First-principles data

Calculations on orthorhombic YReFe2Si2 (Cmmm) (with the lattice vectors of YReRu2Si2) with SCAN yield an average DOS within approximately ±0.2 eV of the Fermi level of 0.715 states/eV per atom, a spin polarization near the Fermi level of -19.21 % and a max. atomic spin moment ms of 2.495 μ_B.
Calculations on tetragonal PbHfO3 (P4mm) with PBEsol yield a cell length a of 4.095 Å, a c-axis lattice parameter of 4.179 Å, a ρ of 10.28 g/cm^3, an average nearest-neighbor distance of 2.131 Å, a distance from oxygen to the closest atom in its first coordination shell of 1.978 Å and a longest O–neighbour distance in the first coordination sphere of 2.201 Å.